Task: estimate the PBE result for SrZrAl2Ge2 in Imm2.
Answer: enthalpy of formation -0.33 eV atom⁻¹

Task: estimate the rev-vdW-DF2 result for the (110) ZnPdTi2 surface in P4/mmm (thickness t = 6.8 Å).
Answer: WF 4.52 eV